anatase titanium dioxide (space group I4₁/amd, no. 141), +2% biaxial (100) strain at constant perpendicular cell length by r2SCAN → energy relative to the unstrained structure 11.14 meV/atom, average in-plane stress (σxx + σyy)/2 (tensile > 0) 7.882 GPa